{"compound": "AlInGa4P6", "space_group": "P3m1, No. 156", "system": "superlattice, 1/1 stacking", "method": "DFT-PBEsol", "remark": "doubtful", "electron band mass [m_e]": 0.40}
{"compound": "Ta2W2CN", "space_group": "P2/m, No. 10", "method": "revPBE", "electronic DOS in a window of about ±0.4 eV centered on the Fermi energy [states/eV per atom]": 0.463}
{"compound": "In6P5As", "space_group": "Cm", "method": "rSCAN", "calculated band-gap energy [eV]": 0.9}
{"compound": "HfIn", "space_group": "Pnma", "method": "PET-OMAD-S (machine-learned potential)", "cell volume per atom [Å³ per atom]": 22}
{"compound": "MoSSe", "system": "sheet, two monolayers stacked with a 180° twist, sulfur above molybdenum", "method": "HSEsol", "remark": "doubtful", "electron affinity [eV]": 3.5}
{"compound": "Mn6AgZnN2", "space_group": "P4/mmm, No. 123", "method": "DFT-r2SCAN", "calculated band-gap energy [eV]": 0.0}
{"compound": "In2Te3", "system": "sheet, bilayer, one layer rotated by 180°, Te directly above Te", "method": "PBEsol+D3", "electronic DOS in a window of about ±0.2 eV centered on the Fermi energy [states/eV per atom]": 0.451}
{"compound": "CaCl2", "system": "sheet, parallel-stacked bilayer, Cl on top of Cl", "method": "HSE06@PBE", "ionization energy [eV]": 9.1}
{"compound": "ZnCdSeTe", "space_group": "P-4m2, No. 115", "system": "superlattice, 2/2 stacking", "method": "PBE+D3(BJ)", "electron band mass [m_e]": 0.06}
{"compound": "Ge2SbScSe5", "system": "sheet, two layers, parallel, Se over Sb", "method": "DFT (LDA)", "interlayer binding energy Eb of the two sheets [J m-2]": 0.201}
{"compound": "PtRuNi2Ge4", "space_group": "Pm", "method": "PET-OMat-S (machine-learned potential)", "GH [GPa]": 47.24, "Young's modulus E in the Hill approximation [GPa]": 127.4, "maximum zone-centre vibrational frequency of the computational cell [cm^-1]": 272.9, "isotropic Poisson ratio (VRH)": 0.348, "polycrystalline longitudinal elastic wave velocity vl [km/s]": 4.569, "transverse elastic wave velocity in the polycrystal [km/s]": 2.204}
{"compound": "SrBaHfSnO6", "space_group": "P4/mmm, No. 123", "system": "superlattice, 2/2 stacking", "method": "DFT (LDA)", "electron band mass [m_e]": 0.36}
{"compound": "Ni2MnFe", "space_group": "P-6m2, No. 187", "system": "superlattice, 2/2 stacking", "method": "DFT-PBEsol", "magnetic moment per atom [μ_B/atom]": 0.7}
{"compound": "Zn4SeSTe2", "space_group": "P3m1, No. 156", "system": "superlattice, 1/1 stacking", "method": "DFT-PBE", "elastic stiffness coefficient c33 [GPa]": 104.3, "elastic stiffness coefficient c44 [GPa]": 20.64}
{"compound": "PtPdGe2", "space_group": "Pmn21, No. 31", "method": "DFT-PBE", "cell volume per atom [Å³ per atom]": 17}
{"compound": "MgCdTe2", "space_group": "P-4m2, No. 115", "method": "DFT-PBEsol", "direction-averaged hole mass mh (harmonic mean) [m_e]": 0.278}
{"compound": "CuAu-ordered GaInP2", "method": "MS2", "ΔHf [eV atom⁻¹]": -0.3}
{"compound": "InS", "system": "sheet", "method": "HSE03", "calculated minimum direct band gap [eV]": 2.699}
{"compound": "TmFe2SiGe", "space_group": "I4mm, No. 107", "system": "superlattice, 1/1 stacking", "method": "PET-OMat-S (machine-learned potential)", "incompressibility [GPa]": 133}
{"compound": "VSSe", "system": "sheet, two layers, turned 180°, Se over V", "method": "DFT (LDA)", "electronic DOS in a window of about ±0.2 eV centered on the Fermi energy [states/eV per atom]": 0.836, "max. atomic spin moment ms [μ_B]": 0.005, "electron spin polarization in an energy window around EF [%]": 1.84}
{"compound": "WS2", "system": "sheet, two layers, parallel, S over S", "method": "optB88-vdW", "interlayer binding energy Eb of the two sheets [J m-2]": 0.307}
{"compound": "CsSnIBr2 perovskite", "space_group": "P4/mmm, No. 123", "method": "DFT-PBEsol", "remark": "doubtful: the gap is so narrow that the bands may be crossed or inverted", "calculated band-gap energy [eV]": 0.1, "measured": "CsSnIBr2 (phase not stated): optical gap = 1.65 eV (Tauc plot)"}
{"compound": "KLaHf2O6", "space_group": "P4/mmm, No. 123", "method": "DFT-PBEsol", "ΔHf [eV atom⁻¹]": -3.4}
{"compound": "Cs2Ca2Br3Cl3", "space_group": "P-6m2, No. 187", "system": "superlattice, 1/1 stacking", "method": "RPBE", "calculated band-gap energy [eV]": 4.6}